| compound | symmetry | system | functional | remark | result |
|---|---|---|---|---|---|
| Li2AgAuHfS4 | I222 | - | B1WC | - | computed band gap 2.33 eV |
| Mg-Ti-Zn compound Mg2TiZn6 | P6/mmm | - | HISS | - | density of states within about 0.2 eV of the Fermi level 0.411 states/eV per atom |
| Ti2BiAs3 | Fmm2 | - | HSE06 hybrid DFT | - | density of states within about 0.4 eV of the Fermi level 0.180 states/eV per atom |
| Ir2PdSi2 | P4/mbm | on the lattice of Co2PdSi2 | DFT-LDA | - | computed band gap 0.00 eV |
| Ti3Ir2NiZnAl2 | Amm2 | - | GGA-PBEsol | - | elastic Debye temperature 405.7 K |
| Ru-Rh-Al compound RuRh4Al5 | P4/m | - | MACE-MPA-0 (machine-learned potential) | - | shear modulus (Hill average) 121.8 GPa; Young's modulus (Hill average) 305.1 GPa; elastic constant C11 367.2 GPa; elastic constant C12 122.9 GPa; elastic constant C13 128.8 GPa; elastic constant C33 355.0 GPa |
| W-Cu-Al compound W4CuAl3 | P3m1 | - | GGA-PBEsol | - | density of states within about 0.2 eV of the Fermi level 0.604 states/eV per atom |
| manganese iron cobalt arsenide (Mn2FeCoAs8) | C2/m | - | PBEsol+DMFT | - | largest lasting moment of a d shell in the paramagnet 1.085 μB; largest instantaneous moment of a d shell 2.099 μB; mass enhancement of the quasiparticles 2.187 |
| SiS2 | P42/nmc | - | rVV10 | - | highest zone-centre vibration of the computed cell 619.3 cm⁻¹ |
| Li2ScO6I | R-3 | under 8 GPa pressure | r2SCAN meta-GGA | - | static dielectric constant 16.0 |
| Lu2Ti2O7 | C2/m | - | HSE06 hybrid DFT | - | computed smallest direct gap 5.653 eV |
| gold zinc germanide (Au4ZnGe2) | P4/mmm | - | r2SCAN+SOC | - | computed band gap 0.00 eV |
| Sc-Co-Pd compound Sc3Co2Pd | P4/mmm | - | HSE06 hybrid DFT | - | density of states within about 0.4 eV of the Fermi level 0.349 states/eV per atom; spin polarisation near the Fermi level 36.62 %; largest spin moment on one atom 1.552 μB |
| lanthanum ruthenium phosphide (LaRu2P2) | I4/mmm | - | r2SCAN meta-GGA | - | lowest optical phonon at the zone centre (negative if imaginary) 88.47 cm⁻¹ |
| Cs2Hg2Br2ICl3 | Pm | - | GGA-PBEsol | - | highest zone-centre vibration of the computed cell 236.4 cm⁻¹ |
| magnesium palladium oxide (MgPd2O3) | Immm | - | GGA-PBEsol | - | density 7.458 g/cm³; mean distance to the nearest neighbour 2.123 Å; lattice constant a 3.083 Å; lattice constant b 4.297 Å; lattice constant c 9.585 Å; mean distance from the Pd site to its 6 nearest neighbours 2.244 Å |
| aluminum gallium nitride (AlGaN2) | R3m | (0001) plane strained biaxially by -1.6% | rMGGAC | - | computed smallest direct gap 3.442 eV |
| infinite-layer SrCuO2 | P4/mmm | - | optPBE-vdW | - | volume 13.7 Å³/atom |
| Hf-Ti-Zr-Ag compound Hf2TiZr6Ag3 | Cmmm | - | AM05 | - | density of states within about 0.4 eV of the Fermi level 0.895 states/eV per atom |
| Ti-Ta-W compound TiTa2W3 | P2/m | - | AM05 | doubtful: it includes the strain energy of another functional's geometry | formation energy -0.02 eV/atom |
| InAl3P2Sb2 | P-4m2 | - | PET-OMat-S (machine-learned potential) | - | lowest optical phonon at the zone centre (negative if imaginary) 57.02 cm⁻¹ |
| CaGeIn4O8 | R3m | - | r2SCAN meta-GGA | - | electron effective mass 1.32 m_e |
| vanadium antimonide (VSb2) | I4/mcm | constrained to the FeSb2 lattice | GGA-PBEsol | without LO-TO splitting | highest zone-center phonon 253 cm-1 |
| Er3InO | Pm-3m | on the lattice of Sc3InO | r2SCAN+SOC | - | magnetic moment 1.59 μB/atom |
| chalcopyrite CuAlSe2 | - | (100) plane strained biaxially by +2% | r2SCAN meta-GGA | without LO-TO splitting | highest zone-center phonon 363 cm-1 |
| Cs2Na2HgSb2 | R-3m | - | r2SCAN+D3(BJ) | - | computed smallest direct gap 1.120 eV |
| zirconium titanium vanadium nitride (ZrTiV2N4) | Pmmm | - | optB88-vdW | - | density of states within about 0.2 eV of the Fermi level 0.671 states/eV per atom |
| Zn8SeTe7 | P3m1 | - | Stillinger-Weber (force field) | - | elastic constant C44 21.09 GPa; Poisson's ratio (Hill average) 0.325; longitudinal speed of sound in a polycrystal 3.915 km/s; transverse speed of sound in a polycrystal 1.992 km/s; elastic Debye temperature 219.9 K |
| Z-phase TaCrN | - | (001) plane strained biaxially by -1.5% | HSE06 hybrid DFT | - | lowest optical phonon at the zone centre (negative if imaginary) 116.3 cm⁻¹ |
| Au2MnGeS4 | I-4 | - | HISS | - | volume 21.7 Å³/atom |
| magnesium mercury zinc selenide (MgHgZn2Se4) | P3m1 | - | r2SCAN meta-GGA | - | electron effective mass 0.11 m_e |
| cesium sodium mercury fluoride (CsNaHgF6) | P312 | - | r2SCAN meta-GGA | doubtful: two programs disagree under PBEsol | lowest optical phonon at the zone centre (negative if imaginary) -118.8 cm⁻¹ |